InScAl<sub>2</sub>N<sub>4</sub> [P3m1, No. 156], at 6 gigapascals by r²SCAN => lowest optical-branch frequency at the BZ center (negative for an imaginary mode) 82.41 cm-1, average ε<sub>∞</sub> 5.284
hexagonal Ge2Sb2Te5 [P-3m1], -2.4% biaxial strain in the (0001) plane by LDA => lowest optical-branch frequency at the BZ center (negative for an imaginary mode) 32.82 cm-1